clean Si(001)-2×1, strained by −1.5% in its plane, neutral Ge atom on Si's site, 2.29 nm² cell
functional: RPBE//r²SCAN+rVV10
remark: r2SCAN+rVV10 missed its lab check
segregation energy from the ninth atomic layer to the top atomic layer (negative if favourable): -0.45 eV
segregation energy from the ninth atomic layer to the second atomic layer (negative if favourable): -0.04 eV
segregation energy from the ninth atomic layer to the third atomic layer (between the dimer rows) (negative if favourable): -0.05 eV
segregation energy from the ninth atomic layer to the third atomic layer (under a dimer row) (negative if favourable): 0.02 eV
segregation energy from the ninth atomic layer to the fourth atomic layer (between the dimer rows) (negative if favourable): -0.05 eV
segregation energy from the ninth atomic layer to the fourth atomic layer (under a dimer row) (negative if favourable): 0.02 eV